DFT results

[hybrid DFT (HSE06)] 4H-SiC, defect pair of a boron dopant on a carbon site and an oxygen dopant on a carbon site, 4H polytype, charge 0, spin 1/2, on the hexagonal site of C and the quasi-cubic site of C, about Cs symmetry, nucleus: C with 4 Si at 1.87 to 1.88 Å, 1.87 Å from the atom with the most spin: principal ¹³C hyperfine coupling constant of smallest magnitude = 3.59 MHz, principal ¹³C hyperfine coupling constant of intermediate magnitude = 3.73 MHz, ¹³C hyperfine principal value Azz (largest in magnitude) = 14.1 MHz, core polarisation term of the ¹³C isotropic HFCC = -1.98 MHz